Within PBEsol+SOC, an isolated sheet of GaAlO3 (remark: doubtful) is found to have an electron affinity (EA) of 6.93 eV.
An isolated sheet of antimony oxysulfide (in-plane uniaxial ε = +1.2%, ⊥ shortest lattice translation) was studied in DFT (PBEsol), where its electron affinity (EA) equals 3.49 eV.
Within DFT (PBE), an isolated sheet of ordered Cd0.5Zn0.5Cl2 (strained +2.4% along both in-plane axes) is found to have an electron affinity (EA) of 4.09 eV.
Within DFT-LDA, an isolated sheet of zirconium nitride chloride (in-plane uniaxial ε = -0.75%, ⊥ shortest lattice translation) is found to have an electron affinity (EA) of 5.04 eV.
A sheet of Bi2Te2Se was studied in PBE0@PBE, where its electron affinity (EA) equals 4.08 eV.
An isolated sheet of Sn3Se5S (strained +2% along both in-plane axes) was studied in DFT (PBEsol) (remark: doubtful), where its electron affinity (EA) equals 5.32 eV.
Within PW91, an isolated sheet of ordered WSe1.5S0.5 (strained +0.5% along both in-plane axes) (remark: doubtful) is found to have an electron affinity (EA) of 3.63 eV.
Within DFT (PBEsol), an isolated sheet of BiGaSe2Te (in the unit cell of BiSbSe2Te) (remark: doubtful) is found to have an electron affinity (EA) of 5.50 eV.